Calculated properties

formula; case; functional; separation of the germanium and carbon atoms between which the reaction forms a bond [Å]; MBO of the Ge–C bond that forms in the reaction
first-order saddle point on the gas-phase ligand-exchange pathway from Pt(CH2CHCH2)2 + GeH4 to PtH(CH2CHCH2) + GeH3CH2CHCH2; step 1 of 2 along the singlet reaction coordinate; ωB97X-D3(BJ); 3.39; 0.03